DFT results

compound; system; theory; remark; net s spin on the atom (in its PAW sphere) [electrons]; net p spin on the atom (in its PAW sphere) [electrons]
a-InGaZnO₄ at a low density of 5.24 g/cm³; "O atom (neighbours In at 2.10 Å (which has 4 O), In at 2.11 Å (6 O), In at 2.15 Å (5 O); 3.28 Å from the defect) at an O vacancy (charge +1; the missing O was bonded to 1 In and 2 Zn; nearest metals Zn at 1.7 Å, In at 2.2 Å, Zn at 2.3 Å, Zn at 3.7 Å and In at 4.0 Å)"; LAK on r²SCAN geometries; "a learned potential made the glass; this form is never the stable one in HSE06"; 0.008; 0.087